First-principles data

Crystal & Symmetry & Case & Method & Remark & Result & measured \\
\hline
cobalt (Co) & P6$_3$/mmc, #194 & (10$\bar{1}$2)-oriented surface, non-reconstructed, misoriented from (10$\bar{1}$1), terraces capped by a narrowly spaced plane pair, energetically preferred edge termination at the PBEsol level, its lowest-coordination site being Co with 7 nearest neighbors & PBEsol & not checked against measurements & specific surface energy 2.98 J/m² & Co (phase not stated): mean surface energy = 2.282 J/m² (high temperature, printed temperature unit doubtful) \\
slab model of the orthorhombic Pca21 ZrO$_2$ (010) surface (free-standing, 6 cation layers) & - & c as the polar axis, uptake of 2 NH$_3$ per surface in a 27 Å² cell & one-shot HSE06 on r2SCAN+rVV10 orbitals and geometries & not checked against measurements & specific surface energy (mean of both faces, relative to the crystal and free NH3 at 0 K) 0.58 J/m²; formation energy relative to monoclinic P21/c bulk and gas-phase NH$_3$ at 0 K 224.2 meV per cation & - \\
P-3m1 hexagonal La$_2$O$_3$ (10$\bar{1}$0) film, free-standing, 4 cation layers & - & indexing cell 3.9 × 3.9 × 6.1 Å, surface cell 2×1, H$_2$O coverage per face: 2 per 48 Å² & r2SCAN on r2SCAN+rVV10 geometries & the same calculation in r2SCAN+rVV10 missed its lab check & specific surface energy (mean of both faces, relative to the crystal and free H2O at 0 K) -0.03 J/m² & - \\
unsupported (001) nanosheet comprising 8 cationic layers of t-Hf$_{0.5}$Zr$_{0.5}$O$_2$ (P42/nmc) & - & Miller indices referred to a 3.6 × 3.6 × 5.2 Å cell, alternating Hf and Zr planes, 2 H$_2$O adsorbed per 26 Å² cell on each surface & HSE06 on r2SCAN+rVV10 geometries & the same calculation in r2SCAN+rVV10 missed its lab check; it may have no barrier to the lower form; only metastable & specific surface energy (mean of both faces, relative to the crystal and free H2O at 0 K) 0.12 J/m²; integral adsorption energy per H$_2$O, starting from the uncovered film (negative for exothermic uptake) -0.948 eV & - \\
freestanding (111) film of cubic-phase CeO$_2$ (fluorite, space group Fm-3m) with a thickness of 5 cation layers & - & 2 N substituted for 3 O, 1× per 51 Å² surface cell on each side & one-shot HSE06 on r2SCAN+rVV10 orbitals and geometries & not checked against measurements & specific surface energy (mean of both faces, relative to the crystal and free NH3 and H2O at 0 K) 2.42 J/m²; energy relative to the bulk cubic (fluorite, Fm-3m) phase and free NH3 and H2O at 0 K 771.6 meV per cation; reaction energy per 3 O replaced by 2 N in the bare film, consuming NH$_3$ and releasing H$_2$O (negative if favorable) 5.160 eV; change in ionization potential relative to the bare film (from the bulk VBM, averaged over both surfaces) -0.96 eV & - \\
tungsten (W) & Im$\bar{3}$m, #229 & (322)-oriented surface, non-reconstructed, misoriented from the (211) plane & LDA on rescaled PBEsol geometries & not checked against measurements & specific surface energy 4.00 J/m² & W (bcc, Im-3m): mean surface energy = 2.8 J/m² \\
a free-standing (101) film of 5 cation layers cut from tetragonal (P42/nmc) HfO2 & - & indexed on a 3.6 × 3.6 × 5.2 Å cell, with 5 H2O taken up on each face per 45 Å² cell & one-shot HSE06 on r2SCAN+rVV10 orbitals and geometries & the same calculation in r2SCAN+rVV10 missed its lab check; it may have no barrier to the lower form; only metastable & specific surface energy (mean of both faces, relative to the crystal and free H2O at 0 K) -0.38 J/m² & - \\
a free-standing (110) film of 8 cation layers cut from rutile (P42/mnm) GeO2 & - & bare & PBEsol on r2SCAN+rVV10 geometries & not checked against measurements & specific surface energy (mean of both faces) 1.03 J/m²; total energy referenced to the bulk rutile structure (space group P42/mnm) 144.3 meV per cation; magnitude of the vacuum potential step across the slab 0.00 eV & - \\